{"compound": "diffusion of the interstitial F along the Σ9 (221)[1-10] symmetric tilt grain boundary in CsCl-type RuAl", "method": "DFT-PBEsol", "remark": "not checked against measurements", "point-defect segregation energy from bulk RuAl (negative if exothermic) [eV]": -2.61}